gaseous GeMe(OH)2⁺, singlet, cation of: dihydroxo(methyl)germanium
functional: ωB97X-D3(BJ)
Hirshfeld charge on Ge: 0.85 e
Hirshfeld partial charge on the methyl (Me) ligand: 0.19 e
sum of the O and H Hirshfeld charges in each hydroxo ligand: -0.01 e

gaseous GeMe2F2⁻, doublet, anion of: difluorodimethylgermane
functional: ωB97X-D3(BJ)
remark: the ion is at best metastable
Hirshfeld charge on Ge: 0.20 e
Hirshfeld charge q(CH3) of each methyl ligand: -0.21 e
Hirshfeld atomic charge of each F: -0.39 e
Hirshfeld atomic spin population of germanium: 0.65
Hirshfeld ρ$_{s}$ per Me ligand: 0.07
Hirshfeld spin population per F atom: 0.11

gaseous GeHMe, name: hydrido(methyl)germanium
functional: ωB97X-D3(BJ)
Hirshfeld charge on Ge: 0.23 e
Hirshfeld partial charge on the terminal hydrogen bound to the central germanium: -0.11 e
Hirshfeld partial charge on the methyl (Me) ligand: -0.12 e

gaseous GeF4(NH3)⁻, doublet, in loosely held pieces, anion of: amminetetrafluorogermanium
functional: ωB97X-D3(BJ)
Hirshfeld charge on Ge: 0.35 e
least positive Hirshfeld partial charge among the fluorine atoms: -0.34 e
maximum Hirshfeld atomic charge q$_{max}$(F): -0.30 e
Hirshfeld atomic spin population of germanium: 0.62
lowest Hirshfeld spin population (N$_{α}$ − N$_{β}$) on one F atom: 0.04
max. Hirshfeld spin on any one F atom: 0.15

gaseous GeCl3(OEt)⁻, doublet, anion of: trichloro(ethoxy)germane
functional: ωB97X-D3(BJ)
Hirshfeld charge on Ge: 0.29 e
least positive Hirshfeld partial charge among the chlorine atoms: -0.36 e
maximum Hirshfeld atomic charge q$_{max}$(Cl): -0.28 e
Hirshfeld charge on the ethoxy ligand: -0.31 e
Hirshfeld atomic spin population of germanium: 0.43
lowest Hirshfeld spin population (N$_{α}$ − N$_{β}$) on one Cl atom: 0.09

gaseous GeF(OH)3, name: fluorotrihydroxygermane
functional: ωB97X-D3(BJ)
Hirshfeld charge on Ge: 0.67 e
Hirshfeld charge on F: -0.25 e
sum of the O and H Hirshfeld charges in each hydroxo ligand: -0.14 e

gaseous GeH(OH), name: hydrido(hydroxo)germanium
functional: ωB97X-D3(BJ)
Hirshfeld charge on Ge: 0.28 e
Hirshfeld partial charge on the terminal hydrogen bound to the central germanium: -0.10 e
net Hirshfeld charge of the hydroxide ligand: -0.18 e

gaseous GeH3(SMe)⁺, doublet, cation of: (methanethiolato)germane
functional: ωB97X-D3(BJ)
Hirshfeld charge on Ge: 0.43 e
Hirshfeld atomic charge of each terminal H bound to the Ge centre: 0.01 e
Hirshfeld charge on the methanethiolato ligand: 0.57 e
Hirshfeld atomic spin population of germanium: 0.03
Hirshfeld atomic spin population of each lone hydrogen atom on the central germanium: 0
Hirshfeld spin population on the methanethiolato ligand: 0.94

gaseous GeMeF⁺, doublet, cation of: fluoro(methyl)germanium
functional: ωB97X-D3(BJ)
Hirshfeld charge on Ge: 0.87 e
Hirshfeld partial charge on the methyl (Me) ligand: 0.27 e
Hirshfeld charge on F: -0.14 e
Hirshfeld atomic spin population of germanium: 0.56
Hirshfeld spin on the Me ligand: 0.37
Hirshfeld atomic spin population of fluorine: 0.07

gaseous GeF2(OH)⁺, singlet, cation of: difluoro(hydroxo)germanium
functional: ωB97X-D3(BJ)
Hirshfeld charge on Ge: 1.10 e
Hirshfeld atomic charge of each F: -0.08 e
net Hirshfeld charge of the hydroxide ligand: 0.08 e

gaseous GeH2Cl, name: chlorogermyl radical
functional: ωB97X-D3(BJ)
Hirshfeld charge on Ge: 0.26 e
Hirshfeld atomic charge of each H: -0.04 e
Hirshfeld charge on Cl: -0.17 e
Hirshfeld atomic spin population of germanium: 0.75
Hirshfeld spin population per H atom: 0.07
Hirshfeld atomic spin population of chlorine: 0.11

gaseous GeMe(OH)2, name: dihydroxo(methyl)germanium
functional: ωB97X-D3(BJ)
Hirshfeld charge on Ge: 0.40 e
Hirshfeld partial charge on the methyl (Me) ligand: -0.04 e
minimum Hirshfeld fragment charge q(OH) of one hydroxo ligand: -0.19 e
max. Hirshfeld charge per OH ligand: -0.17 e
Hirshfeld atomic spin population of germanium: 0.64
Hirshfeld spin on the Me ligand: 0.16